When the O interstitial (O_i) in rhombohedral Zr3NbC4 [R-3m] is calculated with DFT (r2SCAN), the change of the cell's net moment with one O atom added is 0.00 μB. We ran DFT (r2SCAN) on the O self-interstitial (O_i) in tetragonal Ba3Ti2O6 [I4/mmm] and found that its change of the cell's net moment with one O atom added is 1.46 μB. When the O interstitial (O_i) in monoclinic HfNb5C6 [C2/m] is calculated with DFT (r2SCAN), the change of the cell's net moment with one O atom added is 0.00 μB.